Calculated properties

At the OFR2 level, A15 Mo$_3$Sn (Pm-3n, #223) shows a density of states within about 0.4 eV of the Fermi level of 0.584 states/eV per atom.
At the PET-OMat-S (machine-learned potential) level, a neutral gallium vacancy (VGa) in Ti$_3$GaN$_2$ (P6$_3$/mmc, #194) (48-site supercell, all Δμ = 0 relative to the elemental phases) shows a formation energy of 2.45 eV.
At the CAM-B3LYP level, CsHg$_2$TlTe$_3$Se (P1, #1) shows a median energy of the optical transitions of 7.036 eV.
At the MS1 level, Ga2SSeTe (Cm, monoclinic) shows an electron effective mass of 0.22 electron masses.
At the DFT-LDA level, Cd$_2$Zn$_3$HgS$_5$Te (P1, #1) (remark: doubtful: it includes the strain energy of another functional's geometry) shows an energy of mixing from Cd2Zn4S5Te and Cd2Hg4S5Te in the P3 structure of -3.377 meV/atom.
At the DFT (r2SCAN) level, Sc$_5$BiTe$_4$ (C2/m, #12) shows a density of states within about 0.4 eV of the Fermi level of 0.724 states/eV per atom.
According to HSEsol, the (100) surface of MgPdGa (Pnma) (8.7 Å film) has a density of states within about 0.2 eV of the Fermi level of 0.382 states/eV per atom.
According to HISS, a neutral indium vacancy (VIn) (site 2 of 3) in Ag$_4$CuIn$_3$ (P3m1, #156) (simulation box of 32 atoms) (remark: doubtful) has a density of states within about 0.4 eV of the Fermi level of 0.215 states/eV per atom.
According to WC, a (001)-oriented surface of ScInZnSe$_3$ (P2$_1$/m, #11) (9.7 Å thick film) (remark: doubtful: it includes the strain energy of another functional's geometry) has a surface energy of 0.44 J/m².
According to hybrid DFT (HSE06), a (010)-oriented surface of CsThS$_2$F (P2$_1$/m, #11) (8.4 Å thick film) has an electron affinity of 1.79 eV.
According to hybrid DFT (HSE06), a substitutional barium impurity at the cesium site (BaCs) in CsPbAs (Cm, #8) (1 out of 12) (remark: doubtful: it includes the strain energy of another functional's geometry) has a substitution energy of -0.41 eV.
According to DFT (PBEsol), Ru$_2$PtCuAl$_2$ (Cmmm, #65) has a density of states within about 0.2 eV of the Fermi level of 0.882 states/eV per atom, a shear modulus (Hill average) of 97.71 GPa, a Young's modulus (Hill average) of 255.9 GPa, a Poisson's ratio (Hill average) of 0.310, a longitudinal speed of sound in a polycrystal of 5.721 km/s and a transverse speed of sound in a polycrystal of 3.004 km/s.
At the DFT (r2SCAN) level, In substituting for Sn in CdGa2SnO6 (C2/c) (1 in 4) shows a substitution energy of 2.21 eV.
According to hybrid DFT (HSE06), a neutral copper vacancy (VCu) in LaPtCu$_4$ (F-43m, #216) (24-site supercell, all Δμ = 0 relative to the elemental phases) (remark: doubtful: it includes the strain energy of another functional's geometry) has a formation energy of 0.56 eV.
According to DFT-LDA, ordered Sr$_3$In$_{0.5}$Al$_{0.5}$ (I4/mmm, #139) has a density of states within about 0.2 eV of the Fermi level of 1.056 states/eV per atom.
At the DFT-LDA level, the (110) surface of Ni2AgSi (P4/mmm) (5.8 Å film) (remark: doubtful: it includes the strain energy of another functional's geometry) shows a surface energy of 1.77 J/m².